Calculated properties

| Crystal | Space group | System | Method | Remark | Result |
|---|---|---|---|---|---|
| SiH3Cl on β-Si3N4(0001) with surface coverages of 6.0 NH2/nm² and 6.0 NH/nm² | - | molecular adsorption, coverage 0.67 nm⁻² | rev-vdW-DF2//r²SCAN+rVV10 | not checked against measurements | adsorption energy (negative if bound) -0.38 eV |
| gas-phase dissociation SnMe3(CH2SiMe3) → SnMe2(CH2SiMe3) + CH3 | - | - | ωB97M-V//ωB97X-D3(BJ) | not checked against measurements | bond dissociation energy at 0 K 2.99 eV |
| gas-phase reaction Zr(tBu)Cl3 → ZrHCl3 + Me2C=CH2 | - | - | PBE0-D3(BJ) | not checked against measurements | reaction enthalpy at 298 K 131.8 kJ/mol; reaction entropy at 298 K and 1 bar 165 J/(mol K) |
| thermal ALD of MoSi2 on Si-terminated tetragonal MoSi2(112) from MoO2Br2, then Si2Cl6, then H2 | - | doses: 10 Pa for 2 s then 100 Pa for 10 s then 100 Pa for 10 s, with 5 s purges | a mean-field microkinetic model on r²SCAN+rVV10//rev-vdW-DF2 (worse than guessing on published processes) | this model missed its lab check; some by-products' volatility is assumed; saturation is unsure, as dense layers rebuild the surface; no growth of MoSi2, with solid SiO2 favoured; that may be false, as this functional puts deposition too far uphill; not yet steady | net Mo growth per cycle (400 °C) 0.00 atoms/nm²; net Si growth per cycle (400 °C) 0.042 atoms/nm² |
| alpha-quartz SiO2 | No. 154 | substitutional mercury on the silicon site (Hg_Si), total magnetic moment 1 μB for q = +1 and 0 μB for q = 0 | DD-r²SCAN | it has rearranged away from the named sites; the same atoms are lower as another defect; such values missed their lab check | emission width at 0 K (electron capture at charge +1) 0.60 eV; emission width at 0 K (hole capture at charge 0) 0.58 eV |
| monoclinic HfO2 | No. 14 | substitutional lanthanum on the hafnium site (La_Hf), charge +1, spin 1, about C1 symmetry, nucleus: Hf with 7 O at 2.02 to 2.29 Å, 3.92 Å from the atom with the most spin | PBEsol on HSE06 geometries | a lower, rearranged state exists; the isotropic part lacks core polarization | isotropic ¹⁷⁷Hf hyperfine coupling a 0.79 MHz; axial ¹⁷⁷Hf hyperfine coupling b (A∥ = a + 2b) 1.85 MHz |
| bare C54-TiSi2(001) slab | - | reaction Ru(chd)(CO)3 → C9H7O3Ru* + H* (by C-H scission; Ru(chd)(CO)3 = tricarbonyl(1,3-cyclohexadiene)ruthenium), 1.57 nm² slab cell, gas phase at 10 Pa | transition-state theory on optB88-vdW//r²SCAN+rVV10 | r2SCAN+rVV10 missed its lab check on sticking probabilities; assumes that the H is carried off; includes a rearrangement of the surface; the adsorbed molecule has a nearly broken bond; the product is barely a minimum; the slab has a lower form; with estimated vibrations | log10 of the net rate per site in s⁻¹, ignoring competing reactions (150 °C) 3.0; log10 of the net rate per site in s⁻¹, ignoring competing reactions (250 °C) 4.1; log10 of the net rate per site in s⁻¹, ignoring competing reactions (350 °C) 4.1; log10 of the net rate per site in s⁻¹, ignoring competing reactions (450 °C) 4.1 |
| the gas-phase dissociative ionization e⁻ + SiHFClI → SiHFI⁺ + Cl + 2 e⁻ | - | - | ωB97M-V//ωB97X-D3(BJ) | not checked against measurements | thermochemical threshold energy at 0 K 12.46 eV |
| PSG with a cation fraction P/(P + Si) of 1/9 (model Si32P4O74) | - | reaction Si-O + HBr → Si-Br + H-O of one molecule with one Si-O bond, search over bonds of this kind, lowest result | r²SCAN+rVV10 | this method missed its lab check on reaction energies; the glass is a bond-switching model | reaction energy (from the free gas and the empty glass, negative if favourable) -0.17 eV |
| Si(001)-2x1:F | - | reaction H2(g) + F* → H* + HF(g) (exchange with a surface group; the two bonds swap partners) at a surface Si atom, slab model with a 2.36 nm² lateral cell | ωB97M-V//r²SCAN+rVV10 | not checked against measurements | adsorption energy before reaction (negative if bound) -0.08 eV; reaction energy (from the separated reactants to the separated products) 0.84 eV; reaction energy (from the separated reactants to the adsorbed products, before desorption) 0.45 eV; desorption energy of the gaseous product 0.39 eV |
| amorphous InGaZnO4 of low density (5.24 g/cm³) | - | Zn atom (bonded to 3 O and 1 H; to 4 O without the defect; 1.73 Å from the defect) at an O vacancy holding one H (charge +1; as H on metal; the missing O was bonded to 2 Ga and 1 Zn; nearest metals Ga at 1.7 Å, Zn at 1.8 Å, Ga at 2.8 Å, Zn at 3.4 Å and Ga at 3.7 Å) | HSE06 on r²SCAN geometries | such values missed their lab check; a learned potential made the glass; the structure isn't a minimum in HSE06; includes a lasting rearrangement of the glass | quadrupole coupling C_Q of ⁶⁷Zn 29.4 MHz |
| gaseous SnCl3 | - | - | ωB97M-V//ωB97X-D3(BJ) | - | ground-state spin multiplicity 2 |
| Al3Sc | Pm-3m | L12 structure, in tension along [111], other stresses relaxed | DFT-r2SCAN | - | transverse strain (perpendicular to the load and to [1-10], at 15% tensile strain) -1.3 %; transverse strain (perpendicular to the load and to [1-10], at 17.5% tensile strain) -1.5 %; transverse strain (perpendicular to the load and to [1-10], at 20% tensile strain) -1.6 %; transverse strain (perpendicular to the load and to [1-10], at 22.5% tensile strain) -1.7 %; transverse strain (perpendicular to the load and to [1-10], at 25% tensile strain) -1.8 % |
| clean (111) surface of platinum | - | Si atom (in C3H9Si; bonded to 3 C, and to Pt of the surface) of reacted SiMe3Cl (split into C3H9Si (on Pt) and Cl (on Pt)), adsorbate coverage of 0.94 per nm² | r²SCAN ΔSCF on r²SCAN+rVV10 geometries | its lab check passed, but had no case like this; other products may be lower | core-level Si 2p3/2 binding energy (from the Fermi level, calibrated to one measured line) 99.02 eV |
| gaseous LuCl2 | - | name: lutetium dichloride | ωB97X-D3(BJ) | - | Lu-Cl distance (center to ligand) 2.384 Å; Cl-Lu-Cl angle 130 degrees |
| interstitial B in the Al(111) subsurface | - | areal boron concentration 2.0 nm⁻², lowest-energy configuration with the atom 2.15–4.3 Å below the surface | r²SCAN+rVV10 on rescaled rev-vdW-DF2 geometries | the same calculation in rev-vdW-DF2 missed its lab check on pure metals | absorption energy (B taken from gaseous BH3 minus 3/2 H2, negative if exothermic) 0.28 eV |
| inward diffusion of O at the W(110) surface | - | 1.8 O atoms/nm², from its most stable site on the surface to that 2.15 to 4.3 Å deep | r²SCAN+rVV10 + harmonic transition-state theory on rescaled rev-vdW-DF2 geometries and vibrations | - | log10 of the rate constant in s⁻¹ (200 °C) -47.8; log10 of the rate constant in s⁻¹ (300 °C) -37.2; log10 of the rate constant in s⁻¹ (400 °C) -29.8 |
| Er-doped wurtzite AlN with Er on 41.7% of cation sites | - | relaxed lattice parameters and positions (zero stress), one Al28Er20N48 SQS, no configurational averaging | DFT (LDA) | not checked against measurements | lattice constant a 3.372 Å; lattice constant c 5.124 Å |
| tetragonal (P42/nmc) ZrO2 with Ge on 6.25% of the cation sites, the dopants occupying adjacent cation planes in turn, normal to the b axis of the polar phase | - | Zr30Ge2O64 supercell, cell shape and volume relaxed to zero stress | r²SCAN+rVV10 | not checked against measurements | shortest edge of the pseudocubic cell 5.073 Å; middle edge of the pseudocubic cell 5.074 Å; longest edge of the pseudocubic cell 5.173 Å |
| bcc Mo(110) / Al3-terminated C15 Al2La(111) junction | - | bottom-to-top order, commensurate at 12:3 surface unit cells, ≤2.7% strain, close-packed directions aligned | LAK + Landauer transport | the same calculation in r2SCAN missed its lab check on sharp joins of pure metals; an idealized interface | specific resistance 2.93 fΩ m²; mean electron reflection probability (incident from the lower Mo) 79.7 %; mean electron reflection probability (incident from the upper Al2La) 50.4 %; Landauer conductance per area 0.2218 ×10¹⁵ S/m² |
| gaseous CuCl(NCMe) | - | name: (acetonitrile)chlorocopper | B2GP-PLYP-D3(BJ)//ωB97X-D3(BJ) | not checked against measurements; the double hybrid and the other functionals disagree; an electronic state is unsure | vertical ionization energy 9.58 eV; adiabatic ionization energy 9.57 eV |
| initial complex of IrF6 with AlH3 on the gas-phase ligand-exchange pathway to IrHF5 + AlH2F | - | on the quartet potential energy surface | ωB97X-D3(BJ) | a structure keeps a stray imaginary mode | entropy at 298 K and 1 bar relative to the separated reactants -117.7 J/(mol K); F-Al distance (additional bond between the two reactants) 1.87 Å; F-Al Mayer bond order (additional bond between the two reactants) 0.57; total Hirshfeld charge on the first reactant's atoms -0.18 e; net spin population on the first reactant's atoms 2.03 |
| molybdenite (MoS2) | No. 194 | defect pair of substitutional oxygen on the sulfur site and substitutional chlorine on the sulfur site (O_S–Cl_S), 2H polytype, at the measured lattice, charge +1, atom: Mo with 1 O at 2.05 Å, 4 S at 2.39 Å and 1 Cl at 2.48 Å, 2.1 Å from the defect | HSE06 ΔSCF on r²SCAN geometries | such values missed their lab check, which had only other elements | core-level Mo 3d binding-energy shift (relative to the perfect crystal) 0.88 eV |
| interstitial C in the Σ5 (310)[001] symmetric tilt GB of CaF2-structured CoSi2 | - | area per solute atom of 0.89 nm² | RPBE | not checked against measurements; the host has moments that may be an artifact; the fracture surfaces are metastable | Rice-Wang change in the work of separation per solute atom (negative if embrittling) (solute left where the cleavage finds it) -0.53 eV |
| the aqueous conversion of [Co(C2H7O7P2)(H2O)4]⁺ (octahedral, quartet, ligand bound by 2 phosphoryl O, protonated at alcohol O and phosphoryl O ×3) to [Co(C2H7O7P2)(H2O)5]⁺ (octahedral, quartet, ligand bound by 1 phosphoryl O, protonated at alcohol O and phosphoryl O ×3) | - | balanced by liquid water; ligand, in any protonation state: 1-hydroxyethane-1,1-diphosphonate | ωB97M-V/SMD//B3LYP-D4 with no outer waters | not checked against measurements | standard Gibbs energy change at 25 °C 4.9 kJ/mol |
| fifth transition state in the aqueous cleavage of the Si-N bond of Si(NH2)3-NHSi(OH)3 (a cluster model of silicon nitride) by HF with H3O⁺ | - | 3 further explicit waters, etchant at 1 mol/L, its parts already together, associative path; at this point: 2 H transfers | B3LYP-D4/C-PCM | - | Si-N distance (bond to the leaving group) 1.976 Å; magnitude of the imaginary frequency 850 cm-1 |
| reaction Ir(acac)3(g) + 9/2 CH3CH(CH3)OH(g) → Ir(s) + 9/2 CH3C(CH3)O(g) + 6 CH3CHO(g) + 3/2 C2H4(g) | - | acac: acetylacetonate | ωB97M-V with measured sublimation enthalpies | this method missed its lab check | reaction enthalpy at 298 K 4.15 eV |
| SiH4 adsorbed on the clean α-MoO3(010) surface | - | coverage 0.77 per nm², reacted: split into SiH2 (on O) and H2 (unbound), 2 Si-H bonds opened and 1 H-H bond formed | RPBE-D3//r²SCAN+rVV10 | not checked against measurements; electrons probably enter the slab's conduction band, so it's sensitive to the cell and method; other products may be lower | reactive adsorption energy from the gas (negative if exothermic) -1.46 eV |
| free pair of neutral manganese and cadmium atoms | - | lowest electronic state found, unrestricted calculation | scalar-relativistic r²SCAN | - | net number of unpaired spins (0.8 Å apart) 3; net number of unpaired spins (0.9 Å apart) 3; net number of unpaired spins (1 Å apart) 3; net number of unpaired spins (1.1 Å apart) 3; net number of unpaired spins (1.2 Å apart) 3; net number of unpaired spins (1.3 Å apart) 5 |
| anatase TiO2/ZrO2 (001) superlattice | - | 3 and 1 cation planes in turn, stress-free, space group P21, the ideal anatase cell's axes a ≤ b | DFT (LDA) | not checked against measurements; the cell is polar, so this may be a frozen ferroelectric's response | ionic polarization from formal charges 1.9 μC/cm² |
| bare molybdenum(110) | - | reaction Mo(CO)6 → Mo(CO)6* (between the inhibitors) at a full inhibitor layer of trimethylamine (bound by NMe3 → C3H8N* + ½ H2; 3.3 per nm²), 1.54 nm² of surface per supercell | r²SCAN+rVV10 | not checked against measurements; the top may be a constrained point on the way into the layer | transition-state energy (relative to the separated reactants) -0.56 eV |
| gas-phase reaction WCl5 + Si(NH2)4 → W(NH2)Cl4 + SiCl(NH2)3 | - | second reactant: a molecular model of an amino group; surface modeled: silicon nitride | ωB97X-D3(BJ) | - | reaction entropy at 298 K and 1 bar 21.7 J/(mol K); zero-point contribution to the reaction enthalpy 0.9 kJ/mol |